DFT results

monoclinic YIn₃Sb₂S₆ in Cm | MACE-MPA-0 (machine-learned potential) (remark: without LO-TO splitting) | maximum zone-center phonon frequency (no LO-TO splitting) 243 cm⁻¹
rhombohedral Bi₂Te₃, -1.5% uniaxial strain along [11-20] | r2SCAN+D3(BJ) (remark: without LO-TO splitting) | maximum zone-center phonon frequency (no LO-TO splitting) 148 cm⁻¹ [experimental value: unstrained Bi2Te3 (R-3m): highest zone-centre phonon = 134 cm⁻¹ (single crystal, 298 K, A1g Raman mode, bulk, Raman spectroscopy)]
triclinic CaKI₂Br in P1, +3% biaxial strain in the (001) plane | evGW0@r2SCAN | calculated Eg (direct) 6.418 eV
tetragonal SnSrS₂ in P4/mmm | HSE06 | K0 55 GPa
rhombohedral W₂TiN₃ in R32 | OFR2 | cell volume per atom 9.9 Å³ per atom
AgCu in R-3m | HSE06 | density of states N(E) averaged over approximately EF ± 0.2 eV 0.243 states/eV per atom | average electron speed at the Fermi level 14.60 10⁵ m/s | GH 32.51 GPa | aggregate Young's modulus Y (VRH) 88.17 GPa | stiffness matrix element C11 151.1 GPa | stiffness matrix element C12 77.63 GPa
tetragonal MgRbSb in P4/nmm | r²SCAN (remark: without LO-TO splitting) | maximum zone-center phonon frequency (no LO-TO splitting) 262 cm⁻¹
Ag2CdGeS2Te2 in Fmm2 | PBEsol+D3(BJ) (remark: doubtful: it includes the strain energy of another functional's geometry) | formation enthalpy -0.14 eV atom⁻¹
tetragonal Al₃PdRh₂ in P4/mmm | vdW-DF3-opt1 (remark: doubtful: it includes the strain energy of another functional's geometry) | formation enthalpy -1.00 eV atom⁻¹
tetragonal PdCoNb₄Ti₆ in I4/mmm, +1.5% biaxial strain in the (110) plane, other dimensions held | MACE-MPA-0 (machine-learned potential) | strain energy 6.240 meV per atom | half-trace of the in-plane stress tensor (compression negative) 3.897 GPa
monoclinic GeSnSTe in C2/m | SevenNet-l3i5 (machine-learned potential) | min. optical phonon freq. at Γ (imag. as negative) -80.78 cm⁻¹
orthorhombic Al₂MoW in Pmmm | PBEsol | density of states N(E) averaged over approximately EF ± 0.2 eV 0.628 states/eV per atom